Task: estimate the HSE06 result for S on O's site next to a vacancy of O in monoclinic HfO2 (space group P21/c) (charge +1, spin 1/2, on the O site with 3 Hf at a mean 2.08 Å and the O site with 3 Hf at a mean 2.08 Å, about C1 symmetry, nucleus: Hf with 6 O at 2.03 to 2.28 Å and 1 S at 2.50 Å, 5.95 Å from the atom with the most spin) (remark: hardly checked against measurements for such a metal; the orbital term is left out, and may be large; the isotropic part lacks core polarization).
Answer: isotropic ¹⁷⁷Hf hyperfine coupling a 45.2 MHz and axial ¹⁷⁷Hf hyperfine coupling b (A∥ = a + 2b) 2.56 MHz